DFT results

GeS₂O₆ in P2₁/c, interstitial Cu (Cuᵢ), in the growth that favours it most by r2SCAN with HSE06 band edges → formation energy with the Fermi level at midgap 1.39 eV
BST50(001) slab in P4/mmm, outermost layer BaO, subsurface TiO₂, from the bulk band edges by HSE06 → VBM depth below vacuum 3.63 eV